Calculated properties

formula  case  method  remark  result
aqueous-phase ligand exchange [Ag(H2O)5]⁺ + C3H3N2⁻ → [Ag(C3H4N2)(OH)] + 4 H2O  ligand, in any protonation state: pyrazole  DLPNO-CCSD(T)/CBS//B3LYP-D4 plus ωB97M-V/SMD solvation with no outer waters  the same calculation in ωB97M-V/SMD missed its lab check; the method's mean absolute error on like measurements is 9.5 log units; a structure keeps a stray imaginary mode  log10 of the binding constant at 25 °C 17.3
SiO2/Si0.75Ge0.25(110) system with the in-plane lattice parameter fixed to that of Si  Si atom (bonded to 2 O at 1.61 to 1.62 Å and 2 Si at 2.31 to 2.35 Å; bonded to the added O; 0.8 Å into the Si0.75Ge0.25 from the interface) at interstitial O (charge 0; 0.3 Å into the Si0.75Ge0.25 from the interface) in a stack  PBEsol ΔSCF on HSE06 geometries  atoms' shifts narrowly missed their lab check; one small model of the interface; the frozen core made Si's shifts 12% too large in test molecules  core-level Si 2p binding-energy shift (relative to the same atom without the defect) 0.58 eV; initial-state part of the Si 2p shift (relative to the same atom without the defect) 0.19 eV; final-state (screening) part of the Si 2p shift (relative to the same atom without the defect) 0.39 eV